First-principles data

As_Ga centre near the interface of HfO2-capped GaAs(110), 1.1 Å into the GaAs from interface 2, the lower (110) face of GaAs against HfO2, site bonded to 3 As + 1 O / HSE06 hybrid DFT (remark: one site in one model; one charge is only metastable; this method missed its lab check; includes rebonding) / optical (vertical) defect level for charge +1 → 0, referenced to the valence band edge of GaAs: 0.37 eV / lattice relaxation energy following the vertical +1 → 0 transition: 0.48 eV / configuration coordinate displacement ΔQ for the +1/0 transition: 13.3 amu^½ Å